DFT results

At the HSEsol level, ordered In0.75Ga0.25Te [I422] (-1.5% biaxial strain parallel to (110)) shows a computed band gap of 0.40 eV.
At the PET-OMat-S (machine-learned potential) level, ordered Mg0.5Zn0.5O [P3m1] (uniaxially strained by +0.75% along [0001]) shows a volume of 12.3 Å³/atom.